Simulation summary

Within DFT-r2SCAN, a Ga atom (bonded to 4 O; 2.90 Å from the defect) at an O vacancy holding one H (charge +1; as H on metal; the missing O was bonded to 2 Ga and 1 Zn; nearest metals Ga at 1.8 Å, Zn at 1.8 Å, Ga at 2.9 Å, Zn at 3.8 Å and Ga at 3.9 Å) in amorphous InGaZnO4 (remark: not checked against measurements; a learned potential made the glass; without the cell's charged background, about 0.2 eV higher per unit of positive charge; with the core hole its sign may differ) is found to have an initial-state Ga 1s binding-energy shift (relative to its element's mean in the defect-free film) of 0.34 eV and an initial-state Ga 1s binding-energy shift (relative to the same atom without the defect) of 0.42 eV.

Within RPA@PBEsol//r²SCAN+rVV10, SiH4/a-SiO2 with 4.1 surface Si-CH3 groups per nm² (intact molecule, surface coverage 0.69 nm^-2) (remark: not checked against measurements; one small patch, and a learned potential made the glass) is found to have an adsorption energy (negative if bound) of -0.20 eV.